* AgGaSr [Pnma, #62]: r2SCAN electric field gradient Vzz at Sr 1.98 ×10²¹ V/m², electric field gradient asymmetry η at the strontium nucleus 0.04, magnitude of e²qQ/h at the Sr site 14.6 MHz, maximum strontium nuclear quadrupole resonance (NQR) frequency 2.43 MHz, electric field gradient Vzz at Ag 7.40 ×10²¹ V/m², electric field gradient asymmetry η at the silver nucleus 0.19
* Al3La2Zn5 [Ibam, #72]: r2SCAN optical reflectivity R at 450 nm 57 %, optical reflectivity R at 550 nm 55 %, optical reflectivity R at 633 nm 55 %, optical reflectivity R at 650 nm 55 %
* Au5InPd2 [Pbam, #55]: r2SCAN number of electrons in occupied 4d states per Pd atom 9.4, occupied Pd 4d band center relative to the Fermi level -2.65 eV, number of electrons in occupied 5d states per Au atom 9.7, occupied Au 5d band center relative to the Fermi level -4.42 eV, number of electrons in occupied 5s states per In atom 1.2, occupied In 5s band center relative to the Fermi level -6.43 eV
* Ag8Au4Ge [Pm, #6]: r2SCAN mean Bader atomic volume of silver 16.7 Å3, mean Bader atomic volume of gold 19.9 Å3, mean Bader atomic volume of germanium 16.4 Å3
* Cu2Pd13 [P-1, #2]: r2SCAN logarithmic volume derivative of the magnetic moment 0.91, bulk modulus (K) 180 GPa
* TaPd6Te [P4/mmm]: r2SCAN D(EF) with spin-orbit interaction 0.46 per eV per atom
* AlSe3Y [Cm, #8]: r2SCAN+rVV10 shifted to the HSE06 gap computed absorption onset relative to the band gap 0.24 eV, energy at which direct absorption first reaches 10 per micrometre 3.29 eV, α at 589 nm (direct transitions only) 0.28 per μm, theoretical maximum power conversion efficiency of a 0.5 μm thick solar cell from direct absorption 16.5 %
* AgBr8Ce2 [C2/m, #12]: r2SCAN+rVV10 plasma frequency ωp 0.28 eV, Fermi-surface rms average of vF 0.29 ×10⁵ m/s, figure of merit ρ0λ 210 ×10⁻¹⁶ Ω m², minimum plasma frequency 0.09 eV, largest principal value of ωp 0.45 eV, product of resistivity and electron mean free path along the most favourable axis 88.9 ×10⁻¹⁶ Ω m²
* AtCa2N [P6_3/mmc, #194]: HSE06 computed direct gap Eg^dir 2.54 eV, computed band gap in the presence of spin-orbit coupling 1.52 eV, computed direct band gap with SOC 1.52 eV
* Ta5Ga2Sn [Fmmm]: r2SCAN interband part of Im ε(ω) at a photon energy of 3 eV 17, interband part of Im ε(ω) at a photon energy of 5 eV 11
* CsH7P4 [P1, #1]: r2SCAN P–H nearest-neighbor distance 1.42 angstrom, Cs–H nearest-neighbor distance 3.09 angstrom
* Br6Fr2Ru [Fm-3m, #225]: r2SCAN+rVV10 magnetic polarization J 0.076 T
* La2SnTe [C2/c]: r2SCAN+rVV10 formation energy from the elements -1.43 eV/atom
* CuPd5 [Cmmm, #65]: r2SCAN volume per atom 14.4 A^3/atom
* AlFeSc [Imma, #74]: r2SCAN electric field gradient Vzz at Sc 0.90 ×10²¹ V/m², electric field gradient asymmetry η at the scandium nucleus 0.48, magnitude of e²qQ/h at the Sc site 4.79 MHz, maximum scandium nuclear quadrupole resonance (NQR) frequency 1.00 MHz, electric field gradient Vzz at Fe -3.68 ×10²¹ V/m², electric field gradient asymmetry η at the iron nucleus 0.08
* CsNaO3Pb [Cmcm, #63]: r2SCAN density of states effective mass for electrons 0.41 m_0, effective density of states in the conduction band at 300 K 6.7e+18 per cm³, energy distance from the lowest conduction band to the next 1.87 eV, hole effective mass mh* 2.1 m_0, density of states effective mass of holes 9.2 m_0, VB effective density of states at 300 K 7e+20 per cm³
* N4NbTi4 [I4/m, #87]: r2SCAN modulus of rigidity 154 GPa, elastic modulus (E) 388 GPa, Poisson ratio (ν) 0.26, theoretical density 5.89 g cm⁻³, bulk modulus (K) 264 GPa, universal elastic anisotropy index 0.12
* Ba7Na3Pd2 [Cmmm, #65]: r2SCAN Ba 5d partial density of states at the Fermi level per eV per Ba atom 0.85, Pd 4d partial density of states at the Fermi level per eV per Pd atom 0.043
* Ca2NiRh3Ga4 [P-4m2]: r2SCAN Ni–Ga nearest-neighbor distance 2.43 angstrom, Rh–Ga nearest-neighbor distance 2.43 angstrom, Ca–Ga nearest-neighbor distance 3.18 angstrom
* ordered Zr0.75Ti0.25Sb0.5As0.5 [P3m1, #156]: r2SCAN (remark: metallic, and in good metals electrons carry most of the heat) bulk-to-shear modulus ratio 1.77, speed of sound (longitudinal) 5.35 km s⁻¹, transverse acoustic velocity 3.04 km s⁻¹, average acoustic velocity 3.38 km s⁻¹, Debye temperature 361 K, κ_min 0.82 W m⁻¹ K⁻¹
* MoTi6Zn5 [Cmmm, #65]: r2SCAN number of electrons in occupied 3d states per Ti atom 3.1, occupied Ti 3d band center relative to the Fermi level -1.34 eV, number of electrons in occupied 4d states per Mo atom 5.7, occupied Mo 4d band center relative to the Fermi level -1.73 eV, number of electrons in occupied 3d states per Zn atom 9.9, occupied Zn 3d band center relative to the Fermi level -7.13 eV
* AgCeSb2 [P4/nmm, #129]: r2SCAN+rVV10 number of electrons in occupied 5d states per Ce atom 2.3, occupied Ce 5d band center relative to the Fermi level -2.60 eV, number of electrons in occupied 4f states per Ce atom 1.2, occupied Ce 4f band center relative to the Fermi level -0.26 eV, number of electrons in occupied 4d states per Ag atom 9.8, occupied Ag 4d band center relative to the Fermi level -4.86 eV
* C13H15O4P [P21]: r2SCAN+rVV10 shifted to the HSE06 gap n (λ = 589 nm, E at 23° to a) 1.61, refractive index nb at 589 nm 1.82, refractive index at 29° from [001] at a wavelength of 589 nm 2.06
* F6MnTlV [C2, #5]: r2SCAN+U shifted to the HSE06 gap energy at which direct absorption first reaches 1 per micrometre 3.61 eV, computed absorption onset relative to the band gap 0.11 eV, energy at which direct absorption first reaches 10 per micrometre 7.62 eV, α at 589 nm (direct transitions only) 0.00 per μm, theoretical maximum power conversion efficiency of a 0.5 μm thick solar cell from direct absorption 0.5 %
* La2NiSn2 [C2/m, #12]: r2SCAN unscreened Drude plasma energy 1.63 eV, lowest principal unscreened plasma frequency 1.37 eV, energy of the lowest-lying plasmon 12.86 eV, total solar absorptance of an opaque surface 52 %, daylight transmission at 10 nm thickness 31 %, width of the hyperbolic region 0.00 eV
* C14H20N2O [P-1, #2]: HSE06 computed direct gap Eg^dir 5.33 eV, computed band gap in the presence of spin-orbit coupling 5.23 eV
* ordered K0.5Na0.5AsO3 [C2/c, #15]: HSE06 computed direct gap Eg^dir 5.04 eV, computed band gap in the presence of spin-orbit coupling 4.97 eV
* CaLa2Ni9 [R-3m, #166]: r2SCAN local magnetic moment on Ca -0.03 μB, local magnetic moment on La -0.06 μB
* PTaV [Pnma, #62]: r2SCAN computed Eg 0.00 eV
* CuIr8Y3 [R3m, #160]: r2SCAN minimum Ir–Ir interatomic distance 2.61 angstrom, Ir–Cu nearest-neighbor distance 2.75 angstrom, Y–Ir nearest-neighbor distance 2.98 angstrom
* C10H9Cl2N3Zn [P-1, #2]: r2SCAN+rVV10 formation energy from the elements -0.21 eV/atom
* LaMg4Zn2 [Cmmm, #65]: r2SCAN elastic constant C11 57.1 GPa, elastic constant C12 50.7 GPa, elastic constant C13 42.3 GPa, elastic constant C22 56.0 GPa, elastic constant C23 33.2 GPa, elastic constant C33 74.2 GPa